Compound & Space group & Case & Method & Remark & Result \\
\hline
LiYS$_{2}$ & No. 166 & - & r2SCAN & - & electronic part of the relative permittivity at the r²SCAN level 5.30 \\
KAs & P212121 & - & r2SCAN & - & magnetic moment 0.00 μB per atom \\
LiCa$_{2}$Nb$_{3}$O$_{10}$ & No. 14 & - & r2SCAN & - & heat of formation -3.05 eV/atom \\
Mg$_{2}$PbGeP$_{4}$ & No. 82 & - & HSE06 & - & calculated direct band gap 1.72 eV \\
murdochite-type Ni6MnO8 & Fm-3m & - & r²SCAN+U, with HSE06's ε∞ & - & ε$_{s}$ 10.6 \\
Mg$_{3}$BiSb & No. 156 & - & r2SCAN & - & mass per unit volume 4.96 g/cc; ΔE vs. competing phases 16 meV/atom; atomization energy per atom 2.40 eV/atom \\
Cs2NaNbSe4 & Fddd & - & r²SCAN+rVV10 & - & mean atomic volume 37.4 Å³/atom \\
AgZn$_{2}$GaS$_{4}$ & No. 121 & bands: hse06, direction: fastest, kelvin: 300, field: 100, length: 50, mass: 0.21, screening: 0.065 & ensemble Monte Carlo (on r²SCAN's valleys corrected by HSE06, with an input set by hand) & with an input chosen by hand & peak electron drift velocity 1.71 10⁷ cm/s; field required for 90% of maximum electron velocity 65 kV/cm; field E$_{p}$ at the maximum of the electron velocity-field characteristic 85 kV/cm; drop in electron drift velocity from its peak to its value at twice the peak field 33 %; electron drift velocity under an applied field of 100 kV/cm 1.66 10⁷ cm/s; average carrier energy for electrons under a 100 kV/cm applied field 0.532 eV \\
SnO(SO$_{4}$) & No. 15 & - & HSE06 & - & high-frequency dielectric constant 2.76; min. optical phonon freq. (Γ point) 48 cm⁻¹; highest Γ-point phonon frequency including LO–TO splitting 1270 cm⁻¹ \\
Ag$_{2}$ZnSiSe$_{4}$(032) surface & No. 7 & - & r2SCAN & perhaps lowered by a distortion & E$_{surf}$ 0.28 J/m2 \\
Ga$_{2}$GeTe & No. 122 & gap: G0W0, wavelength: 248, thickness: 500 & r²SCAN+rVV10 & - & calculated Kane parameter E$_{p}$ for the transition across the lowest direct bandgap 11.50 eV \\
Rh$_{2}$Sn$_{3}$S$_{3}$ & No. 148 & - & perturbation theory (r²SCAN) & - & optical dielectric constant (AMSET input) 14.6 \\